First-principles data

Calculations on Ta2VScO8 (P2, no. 3) (+3% biaxial strain in the (001) plane) with HSEsol yield a largest spin moment on one atom of 1.859 μB. Calculations on Sr3Fe2O4I2 (I4/mmm) with PBEsol+SOC yield a density of states within about 0.4 eV of the Fermi level of 0.405 states/eV per atom, a largest spin moment on one atom of 3.111 μB and a largest orbital moment on one atom, in size of 0.044 μB.